- Au2Cu5 (1 0 0) surface (No. 12), t_film = 13.1 Å: PET-OMat-S (machine-learned potential) surface energy σ 1.22 J/m2